DFT results

tetragonal Cu₃Ni [I4/mmm] by r²SCAN → absorption cross section per unit volume of a small sphere in water from 400 to 700 nm 19 μm²/μm³, absorption cross section per unit volume of a small sphere in water from 700 to 1350 nm 3.9 μm²/μm³
monoclinic Cl₄F₂GeRb₂ [C2/m] by r2SCAN+rVV10 → hole eff. mass (b direction) 0.93 m₀, c-axis hole effective mass 1.4 m₀, hole effective mass along a* 42 m₀
Fe4Al13 [C2/m] by r²SCAN → Drude plasma frequency 1.50 eV, rms band velocity at the Fermi level 2.10 ×10⁵ m/s, ρλ 51.4 ×10⁻¹⁶ Ω m², lowest plasma frequency ω_p 1.17 eV, maximum Drude plasma frequency 1.94 eV, ρλ along the most favorable axis 31.5 ×10⁻¹⁶ Ω m²
triclinic C₁₂H₁₅Cl₃ [P1̄] by r2SCAN+rVV10 → m_e* 3.50 m₀
tetragonal AuMoV₁₄ [P4/mmm] by r²SCAN → Fermi-level density of states 0.96 per eV per atom
Ti(CO3)2 [P21/c] by r²SCAN → mean atoms-in-molecules (AIM) basin volume for Ti 6.8 Å^3, mean atoms-in-molecules (AIM) basin volume for C 3.0 Å^3, mean atoms-in-molecules (AIM) basin volume for O 15.1 Å^3
monoclinic AlNb₂Ti₆ [C2/m] by r²SCAN → elastic stiffness C11 158 GPa, elastic stiffness C12 118 GPa, elastic stiffness C13 111 GPa, elastic stiffness C22 138 GPa, elastic stiffness C23 120 GPa, elastic stiffness C33 160 GPa
monoclinic GdLi₄O₆Tc [C2] by r²SCAN → effective hole mass parallel to a 4.7 m₀, hole eff. mass (b direction) 37 m₀, hole effective mass perpendicular to the ab plane 43 m₀